rev-vdW-DF2 predicts that IrCp(CO) adsorbed on Ir(111) has a shortest Ir_ads–Ir_surf distance of 2.58 Å, a shortest C–Ir bond length between adsorbate and surface of 1.95 Å, a longest Ir-C bond length in the adsorbate of 2.26 Å, a largest C-C bond length inside the adsorbate of 1.44 Å and a C–O bond distance in the adsorbate of 1.18 Å.